At the HSE06 level, ZrNa2S3 (C2/m) shows a calculated bandgap energy of 2.74 eV.
According to r²SCAN+rVV10, C21N (P-1) (NM calculation) has a calculated bandgap energy of 0.08 eV.
According to r2SCAN, Mg3ScN3 (P63/mmc) has a volume of 12.1 Å³/atom.
At the r²SCAN+U level, V2CrO6 (P21) (remark: the magnetic order is undecided) shows a largest site-resolved magnetic moment of 2.32 μ_B, a volume magnetization μ_0M of 0.52 T and an energetic preference for ferromagnetism over the lowest-lying alternative ordering of 1 meV per magnetic atom.